With r²SCAN, we obtain for Cr2WMoN4 in P3m1, No. 156 (remark: doubtful) a near-Fermi-level density of states (DOS, window half-width ≈ 0.4 eV) of 0.569 states/eV per atom. With RPBE, we obtain for alpha-Bi (remark: doubtful) a near-Fermi-level density of states (DOS, window half-width ≈ 0.4 eV) of 0.191 states/eV per atom. With r²SCAN, we obtain for SnSi3 in P3m1, No. 156 (under 6 GPa pressure) a near-Fermi-level density of states (DOS, window half-width ≈ 0.4 eV) of 0.142 states/eV per atom. Calculations on SnMoS2Se2 in P3m1 (+0.75% biaxial strain in the (0001) plane) with LDA yield a near-Fermi-level density of states (DOS, window half-width ≈ 0.4 eV) of 0.217 states/eV per atom. With r2SCAN+rVV10, we obtain for Mn2IrPd in C2/m, No. 12 a near-Fermi-level density of states (DOS, window half-width ≈ 0.4 eV) of 0.657 states/eV per atom and a highest spin moment of any atom of 3.674 Bohr magnetons. With RPBE, we obtain for CoCuAl4O8 in F-43m, No. 216 (remark: doubtful) a near-Fermi-level density of states (DOS, window half-width ≈ 0.4 eV) of 0.327 states/eV per atom and a degree of spin polarisation around E_F of -91.44 %. With PBE, we obtain for Ti2Rh5Cu2Al5 in P4mm, No. 99 a near-Fermi-level density of states (DOS, window half-width ≈ 0.4 eV) of 0.489 states/eV per atom and a degree of spin polarisation around E_F of 2.82 %. With LDA, we obtain for WReS2Se2 in P3m1, No. 156 a near-Fermi-level density of states (DOS, window half-width ≈ 0.4 eV) of 0.456 states/eV per atom and a highest spin moment of any atom of 0.001 Bohr magnetons. With optB88-vdW, we obtain for HfMoSe4 in P-3m1 (-0.75% biaxial strain in the (0001) plane) a near-Fermi-level density of states (DOS, window half-width ≈ 0.4 eV) of 0.202 states/eV per atom. Calculations on Ta2MoCo9 in R3m, No. 160 (under biaxial strain of +0.8% in the (0001) plane) with revPBE yield a near-Fermi-level density of states (DOS, window half-width ≈ 0.4 eV) of 0.963 states/eV per atom. Calculations on FeTeS in P2_1/c, No. 14 ([010] axis strained by +2%, remaining dimensions unchanged) with LDA (remark: doubtful) yield a near-Fermi-level density of states (DOS, window half-width ≈ 0.4 eV) of 0.638 states/eV per atom. With LDA, we obtain for MnSe2 in Pnma (on the lattice of MnS2) a near-Fermi-level density of states (DOS, window half-width ≈ 0.4 eV) of 0.706 states/eV per atom and a highest spin moment of any atom of 1.314 Bohr magnetons. Measurements on unstrained MnSe2 (pyrite, Pa-3) find an ordered moment of 5 μB (for Mn).